Q: What does r²SCAN on r²SCAN+rVV10 geometries give for the reaction Si-H + HCl → Si-Cl + H2 of one molecule with one Si-H bond in a-SiCN:H with 39 at.% H (modeled as Si36N22C28H54) (reaction at Si having 1 Si–H, 2 Si–N and 1 Si–C bonds, cleaving a representative 1.49 Å bond to H that is coordinated to 1 Si) (remark: not checked against measurements; the glass is a bond-switching model)?
A: The energy of the molecule beside the bond before it reacts (relative to the free gas and the empty glass) is -0.03 eV.

Task: estimate the binary-encounter-Bethe (BEB) theory on Hartree-Fock orbitals with an ωB97M-V threshold result for gaseous Mo(CO)4(SMe2) (name: tetracarbonyl(dimethyl sulfide)molybdenum) (remark: not checked against measurements; Hartree-Fock's electronic state may differ from DFT's).
Answer: peak total electron-impact ionization cross section 24.8 Å² and electron energy at the peak of the ionization cross section 82 eV

Task: estimate the r²SCAN + Landauer transport result for the Σ53 (6-41)[11-2] symmetric tilt grain boundary in CsCl-type IrAl (remark: this method missed its lab check on pure metals' clean boundaries; may not be converged).
Answer: specific resistance 8.24 fΩ m², mean electron reflection probability 71.9 % and Landauer conductance per area 0.08730 ×10¹⁵ S/m²

Q: What does r2SCAN meta-GGA give for Cu at the coincidence interface of Mo(110) with β-Si3N4(0001) (one solute atom per 1.05 nm², matched at 15:2 surface cells, rotated by 19.5°, Si3N4 strained by 3.6% and 1.5%) (remark: not checked against measurements; an idealized interface, with no sites tried inside the Si3N4)?
A: The segregation energy from a substitutional site in bulk Mo (negative if bound) (most stable site) is -1.29 eV.

Task: estimate the transition-state theory on r²SCAN+rVV10 result for the reaction Mo(CO)6 → Mo(CO)5* + CO on Si(100)-(2×1), with one Cl on each dimer atom (1.18 nm² cell, gas at 10 Pa) (remark: this method missed its lab check on sticking probabilities).
Answer: Arrhenius activation energy of the reaction from the adsorbed state (250 °C) 1.53 eV, log10 of the prefactor of the reaction from the adsorbed state in s⁻¹ (250 °C) 13.5, log10 of the rate constant of the reaction from the adsorbed state in s⁻¹ (250 °C) -1.3, log10 of the reverse rate constant in s⁻¹ (250 °C) 7.9 and log10 of the reaction probability per collision (250 °C) -15.5

Q: What does r2SCAN meta-GGA give for an O atom (bonded to 3 Zn; to 1 In and 3 Zn without the defect; 3.65 Å from the defect) at an O vacancy (charge 0; the missing O was bonded to 1 In, 1 Ga and 2 Zn; nearest metals Ga at 1.8 Å, In at 2.3 Å, Zn at 2.5 Å, Zn at 2.5 Å and Zn at 3.2 Å) in amorphous form of InGaZnO4 (remark: such values missed their lab check; a learned potential made the glass)?
A: The quadrupole coupling C_Q of ¹⁷O is 4.10 MHz and the field-gradient asymmetry η is 0.44.

Q: What does CCSD(T)//ωB97X-D3(BJ) give for the loss of OH from WF(OH) to give WF in the gas phase (remark: not checked against measurements; a ground state's spin is unsure)?
A: The bond dissociation energy at 0 K is 5.42 eV.

Q: What does B3LYP-D4/C-PCM give for Si–Si bond cleavage by aqueous F⁻ at the (100)-like SiH(OH)-Si edge site of the H-terminated Si10 cage cluster (1 M etchant, 3 more waters treated explicitly, associative channel) (remark: this method missed its lab check)?
A: The Gibbs energy rise at 25 °C (between the two points that set ωB97M-V's barrier) is 63.1 kJ/mol.